We ran rev-vdW-DF2 on the H-transfer step from adsorbed CH2CCH2 to the Ru(10-11) surface, CH2CCH2* → CH2CCH* + H* (remark: not checked against measurements) and found that its reaction energy (each species adsorbed separately) is -0.51 eV.

We ran rev-vdW-DF2//r2SCAN+rVV10 on the reaction Hf(MeCp)2Me(OMe) → Hf(MeCp)2(OMe)* + Me* (Hf(MeCp)2Me(OMe) = methoxo(methyl)bis(methylcyclopentadienyl)hafnium) at a full inhibitor layer of (dimethylamino)trimethylsilane (bound by SiMe3(NMe2) → SiC5H14N* + ½ H2; 2.0 per nm²), less one molecule per cell, on bare (110) face of tungsten (lateral cell area: 1.48 nm²) (remark: not checked against measurements) and found that its reaction energy (from the separated reactants to the adsorbed products) is -1.67 eV.

We ran r2SCAN+rVV10 on the reaction HfCl4 → HfCl3* + Cl* on bare NiAl(110) (0.92 nm² cell) (remark: not checked against measurements) and found that its reaction energy (from the separated reactants to the adsorbed products) is -1.28 eV.

When the H-transfer step from adsorbed CHCHO to the Mo(111) surface, CHCHO* → CHCO* + H* is calculated with rev-vdW-DF2 (remark: not checked against measurements), the reaction energy (each species adsorbed separately) is -0.50 eV.

When the reaction O-H* + SiMe3(NMe2) → O-SiMe3* + HNMe2 (SiMe3(NMe2) = (dimethylamino)trimethylsilane) on amorphous Ta2O5 surface with an OH density of 4.7 nm⁻² (lateral cell area: 1.27 nm²) is calculated with r2SCAN+rVV10 (remark: not checked against measurements; one patch of a glass that a learned potential made; the slab has a lower form), the reaction energy (from the separated reactants to the adsorbed products) is -1.61 eV, the reaction energy (from the separated reactants to the separated products) is -1.13 eV and the desorption energy of the gaseous product is 0.49 eV.

We ran r2SCAN+rVV10//rev-vdW-DF2 on the formation of AlH2* and N(CH3)3* from AlH2(N(CH3)3)* on the Al3Ta(110) surface terminated by Al atoms (remark: this method puts whole depositions too far uphill) and found that its reaction energy (each species adsorbed separately) is 0.22 eV.

We ran r2SCAN+rVV10//rev-vdW-DF2 on the reaction Ti(N(CH3)2)* + H* → Ti* + HN(CH3)2* on Al-terminated γ-TiAl(110) (remark: this method puts whole depositions too far uphill; the energy of spin polarization is rev-vdW-DF2's; the slab's lower magnetic state isn't used) and found that its reaction energy (each species adsorbed separately) is 1.05 eV.

When the surface reaction CH3C* + O* ⟶ CH2C* + OH* on the Ir(211) slab is calculated with optB88-vdW//rev-vdW-DF2 (remark: not checked against measurements), the reaction energy (each species adsorbed separately) is 0.18 eV.